Computed values

RbClF (#139) by HSE06 => D_calc 3.011 g/cc, nearest-neighbor distance averaged over all atoms 2.430 Å, a-axis lattice constant 4.022 Å, c lattice constant 19.08 Å, average Cl-site bond length (2 nearest neighbors) 2.255 Å
BaSnSb2O8 (P-3m1) by GGA-PBEsol => lowest q = 0 optical phonon frequency ν_opt (minus sign if imaginary) -102.5 cm^-1, average high-frequency dielectric constant 3.795, directionally averaged long-wavelength refractive index 1.948
Sn₃C (#166) by AM05 => N(E) within ~0.2 eV of EF 0.390 states/eV per atom, intraband plasma frequency ωp (isotropic average) 7.750 eV, in-plane Drude plasma frequency 8.187 eV, free-carrier plasma energy in the c direction 6.794 eV, direction-averaged ρλ 9.681 10⁻¹⁶ Ω m², ab-plane ρ × λ 9.095 10⁻¹⁶ Ω m²
Ni2Al3 (I4/mmm) by HSE06 => volume per atom 13 A^3/atom
Hg3Sb2BrCl (P1) by rVV10 => average Cl nearest-neighbor distance 2.492 Å
tetragonal strontium dicarbide, -4.5% biaxial strain in the (001) plane by HSE06 => calculated Eg 2.6 eV
V₂RbCsN₄ (#216) by HSE06 => volume per atom 17 A^3/atom
AgLiS (#216) by GGA-PBEsol => hole eff. mass (directional harmonic avg.) 0.252 mₑ, G_VRH 22.66 GPa, isotropic Young's modulus in the Voigt–Reuss–Hill (VRH) scheme 60.59 GPa, elastic stiffness constant C11 89.77 GPa, elastic stiffness constant C12 47.87 GPa
Cu₅Au₃ (#65), at 6 GPa by GGA-PBEsol => N(E) within ~0.2 eV of EF 0.282 states/eV per atom
TiPtAu2 (P4/mmm) by LDA => volume per atom 16 A^3/atom
B2 CoGa (Pm-3m), +4.5% shear strain between [001] and [110] by OFR2 => N(E) within ~0.2 eV of EF 0.673 states/eV per atom, mean magnitude of the group velocity on the Fermi surface 2.594 10⁵ m/s, energy difference ΔE with respect to the unstrained lattice 9.199 meV atom⁻¹, shear stress τ 5.717 GPa
CsCl-type InPd, +1% biaxial strain in the (111) plane by HSE06 => volume per atom 18 A^3/atom
NaBC (#194) by HSE06 => formation enthalpy -0.1 eV/atom
barium thiosilicate (#40) by HSE06 (remark: doubtful: it includes the strain energy of another functional's geometry) => formation enthalpy -1.8 eV/atom
CdGeSe₂ (#123) by SevenNet-0 (machine-learned potential) => formation enthalpy -0.4 eV/atom
Ta₂NbGe₂Si₄ (#21) by LDA => N(E) within ~0.2 eV of EF 0.373 states/eV per atom
SnSi6C (Pm), -0.75% biaxial strain in the (100) plane by SOGGA => volume per atom 18 A^3/atom
Al₈HfSc₃ (#156) by MACE-MPA-0 (machine-learned potential) => elastic stiffness constant C44 70.21 GPa, νH 0.228, longitudinal sound velocity vl (polycrystalline) 7.070 km/s, polycrystalline transverse sound velocity 4.199 km/s, Debye temperature (elastic) 527.5 K
Cs₂SeF₂Cl₄ (#139) by WC (remark: without LO-TO splitting) => ω_max(Γ) 450 cm^-1
Ga₄SiO₈ (#12), +4.5% biaxial strain in the (001) plane by r2SCAN+D4 => calculated minimum direct band gap 2.723 eV
Rb2InScS4 (P2/m), on the lattice of Rb2YScS4 by r2SCAN+D3(BJ)-ATM => lowest q = 0 optical phonon frequency ν_opt (minus sign if imaginary) 61.30 cm^-1, average high-frequency dielectric constant 5.159, directionally averaged long-wavelength refractive index 2.271
MnIrCoPb (F-43m), at 12 GPa by WC => net magnetization 1.3 μ_B/atom
AgZnSc₄Mg₄ (#65) by SevenNet-l3i5 (machine-learned potential) (remark: doubtful: it relaxed to a cell whose proportions differ from the given one's by over 8%) => formation enthalpy -0.1 eV/atom
Ag₂B (#71) by r2SCAN+SOC => formation enthalpy 0.8 eV/atom